Simulation summary

With rVV10, we obtain for Cd4Sb3AsBr4 (Cm) a mean nearest-neighbour (NN) distance of antimony for a coordination number of 3 of 2.835 Å and a mean nearest-neighbour (NN) distance of arsenic for a coordination number of 3 of 2.703 Å.